Computed values

When CCHCCHCH(C)O* → CCHCCCH(C)O* + H* on Ru(10-15) is calculated with r2SCAN+rVV10//rev-vdW-DF2 (remark: the same calculation in rev-vdW-DF2 missed its lab check), the activation barrier relative to the adsorbed reactant is 0.88 eV.
When the reaction SiI2OC(CH3)(CHC(CH3)(O))* → SiIOC(CH3)(CHC(CH3)(O))* + I* on Ru/Si-terminated CsCl-type RuSi(110) is calculated with r2SCAN+rVV10//rev-vdW-DF2 (remark: the same calculation in rev-vdW-DF2 missed its lab check), the activation barrier relative to the adsorbed reactant is 0.34 eV.